DFT results

Crystal; System; Method; Remark; Intrinsic coercive field from the path's steepest slope (forward) [MV/cm]; Intrinsic coercive field from the path's steepest slope (backward) [MV/cm]
hafnium-doped wurtzite Al0.75Sc0.25N (6.25% of the cation sites) with 2.08% compensating cation vacancies; (0001) layer under equibiaxial strain of +2%, one Al32Sc12Hf3N48 special quasi-random cell, domain-wall-free polarity inversion through the h-BN-like layered structure; r2SCAN+rVV10; "this method missed its lab check; real films switch at far lower fields"; 12.6; 11.8